Simulation summary

crystal; symmetry; case; functional; remark; result
AlAsO₄ (aluminum orthoarsenate); I4̄; -; r²SCAN; -; largest eigenvalue of κ_lat (r2SCAN, phonon BTE, T = 300 K) 8.39 W m-1 K-1
CsKSb; R-3m; (20-25) surface; r²SCAN+rVV10; -; surface formation energy 0.31 J/m2
Cu₂GeNiO₄; P2/m; temperature: 300; r²SCAN+U; without scattering by spins; "maximum directional κL at 300 K from the r2SCAN+U phonon Boltzmann transport equation 40.09 W m-1 K-1; average κL at 300 K without isotope scattering (r2SCAN+U, phonon BTE) 26.27 W m-1 K-1; lattice thermal conductivity along the a axis at 300 K from the Boltzmann transport equation with r2SCAN+U 16.87 W m-1 K-1; lattice thermal conductivity along the b axis at 300 K (BTE, r2SCAN+U) 19.80 W m-1 K-1; c-axis lattice thermal conductivity at 300 K from the Boltzmann transport equation with r2SCAN+U 37.73 W m-1 K-1"
LuB3O6; Cc; -; r²SCAN; -; "ε_inf 2.97; lowest optical phonon frequency ω_opt(Γ) 75 cm⁻¹; top of the phonon spectrum at Γ with the LO–TO correction applied 1581 cm⁻¹"
Cs4SnO4; P-43n; -; r²SCAN; -; "mass per unit volume 5.24 g/cc; energy relative to the most stable decomposition products 31 meV/atom; atomisation energy per atom 3.52 eV atom⁻¹"
Al₂CaSb₂; R3̄m; (101̄1) surface; r²SCAN+rVV10; -; E_vac − EF 3.77 eV
Ge₃Ni₂O₈; C2/m; -; Boltzmann equation in r²SCAN+U; without scattering by spins; "ratio of maximum to minimum directional lattice thermal conductivity at 300 K from the Boltzmann transport equation with r2SCAN+U 1.69; κ_lat along the lowest-conductivity axis (T = 300 K, BTE, r²SCAN+U) 13.66 W m-1 K-1; mean phonon thermal conductivity κph at 300 K calculated using r2SCAN with a Hubbard U correction 18.6 W m-1 K-1"
Sc2Hf3Si3C; P63/mcm; -; r²SCAN; -; magnetization M 0.00 μB/atom
Li₂ZrN₂ (lithium zirconium nitride); P3̄m1; -; r²SCAN; -; formation enthalpy -1.31 eV atom⁻¹
Cs2CdGeS4; Pca21; -; r²SCAN+rVV10; -; V/N 29.6 Å3/atom
Cu₄DyIn₃O₈; R3̄m; -; r²SCAN+U; -; "shear modulus G 36 GPa; elastic modulus (E) 99 GPa"
AuCTa₂; P6₃/mmc; -; PBEsol; -; V/N 14.5 Å3/atom
CrTaO4; P2/m; -; r²SCAN+U; the magnetic order is undecided; magnetization M 0.30 μB/atom
BeGeP₂Se₂Zn₂; P4̄m2; temperature: 300; r²SCAN; -; c-axis lattice thermal conductivity at 300 K from the Boltzmann transport equation with r2SCAN 18.87 W m-1 K-1
Ga₂N₄SnZn; I4̄; -; r²SCAN; -; compression modulus 174 GPa
InSSb; Pbam; -; HSE06+D3; -; "maximum phonon frequency ω_max at Γ (HSE06, no NAC) 311 cm⁻¹; HSE06 intensity of the strongest IR band as a share of the total IR intensity 39 %; HSE06 IIR of the most intense line 354 km/mol per formula unit; volume-normalised total infrared band strength at the HSE06 level 11.36 km/mol per Å³; position of the strongest IR peak (HSE06) 250 cm⁻¹"